formula	space group	case	method	remark	result
Mo3BaO10	P21/c, no. 14	positive charge carriers (holes)	r2SCAN+SOC	The holes are so heavy that they may hop rather than move in bands, which the calculation assumes	Seebeck coefficient at 900 K and a carrier concentration of 1e+18 cm⁻³ 850 uV/K; Seebeck coefficient at 900 K and a carrier concentration of 1e+19 cm⁻³ 651 uV/K; Seebeck coefficient at 900 K and a carrier concentration of 1e+20 cm⁻³ 453 uV/K; Seebeck coefficient at 900 K and a carrier concentration of 1e+21 cm⁻³ 256 uV/K
HfPtBa2O6	Fm-3m, no. 225	negative charge carriers (e⁻)	r2SCAN+SOC	-	Seebeck coefficient at 900 K and a carrier concentration of 1e+18 cm⁻³ -769 uV/K; Seebeck coefficient at 900 K and a carrier concentration of 1e+19 cm⁻³ -571 uV/K; Seebeck coefficient at 900 K and a carrier concentration of 1e+20 cm⁻³ -373 uV/K; Seebeck coefficient at 900 K and a carrier concentration of 1e+21 cm⁻³ -183 uV/K
LaAsO4	I41/a, no. 88	negative charge carriers (e⁻)	HSE06+SOC	-	Seebeck coefficient at 900 K and a carrier concentration of 1e+18 cm⁻³ -768 uV/K; Seebeck coefficient at 900 K and a carrier concentration of 1e+19 cm⁻³ -570 uV/K; Seebeck coefficient at 900 K and a carrier concentration of 1e+20 cm⁻³ -374 uV/K; Seebeck coefficient at 900 K and a carrier concentration of 1e+21 cm⁻³ -186 uV/K
AlPd	P213, no. 198	positive charge carriers (holes)	HSE06+SOC	-	Seebeck coefficient at 900 K and a carrier concentration of 1e+18 cm⁻³ 33 uV/K; Seebeck coefficient at 900 K and a carrier concentration of 1e+19 cm⁻³ 33 uV/K; Seebeck coefficient at 900 K and a carrier concentration of 1e+20 cm⁻³ 34 uV/K; Seebeck coefficient at 900 K and a carrier concentration of 1e+21 cm⁻³ 34 uV/K
Bi4Pd4Zr3	I-42m, no. 121	negative charge carriers (e⁻)	r2SCAN+SOC	The undoped crystal's own electrons and holes change the coefficient by 10 μV/K or more up to 10¹⁸ per cm³ at 600 K and up to 10¹⁹ at 900 K, and the second set's often at heavier doping and lower temperature too. Those values hang on the gap, and on giving electrons and holes the same relaxation time. HSE06 gives these bands a gap of 0.54 eV	Seebeck coefficient at 900 K and a carrier concentration of 1e+18 cm⁻³ -125 uV/K; Seebeck coefficient at 900 K and a carrier concentration of 1e+19 cm⁻³ -243 uV/K; Seebeck coefficient at 900 K and a carrier concentration of 1e+20 cm⁻³ -258 uV/K; Seebeck coefficient at 900 K and a carrier concentration of 1e+21 cm⁻³ -134 uV/K
ordered ZnTe0.8Se0.2	P3m1, no. 156	positive charge carriers (holes)	r2SCAN+SOC	The undoped crystal's own electrons and holes change the coefficient by 10 μV/K or more up to 10¹⁸ per cm³ at 900 K, and the second set's often at heavier doping and lower temperature too. Those values hang on the gap, and on giving electrons and holes the same relaxation time. r2SCAN usually makes a gap too narrow. HSE06 gives these bands a gap of 1.22 eV	Seebeck coefficient at 900 K and a carrier concentration of 1e+18 cm⁻³ 470 uV/K; Seebeck coefficient at 900 K and a carrier concentration of 1e+19 cm⁻³ 333 uV/K; Seebeck coefficient at 900 K and a carrier concentration of 1e+20 cm⁻³ 179 uV/K; Seebeck coefficient at 900 K and a carrier concentration of 1e+21 cm⁻³ 78 uV/K
KBe2BO3F2	R-3c, no. 167	negative charge carriers (e⁻)	HSE06+SOC	-	Seebeck coefficient at 900 K and a carrier concentration of 1e+18 cm⁻³ -570 uV/K; Seebeck coefficient at 900 K and a carrier concentration of 1e+19 cm⁻³ -373 uV/K; Seebeck coefficient at 900 K and a carrier concentration of 1e+20 cm⁻³ -187 uV/K
MoLaN3	R3c, no. 161	negative charge carriers (e⁻)	HSE06+SOC	-	Seebeck coefficient at 900 K and a carrier concentration of 1e+18 cm⁻³ -776 uV/K; Seebeck coefficient at 900 K and a carrier concentration of 1e+19 cm⁻³ -578 uV/K; Seebeck coefficient at 900 K and a carrier concentration of 1e+20 cm⁻³ -381 uV/K; Seebeck coefficient at 900 K and a carrier concentration of 1e+21 cm⁻³ -194 uV/K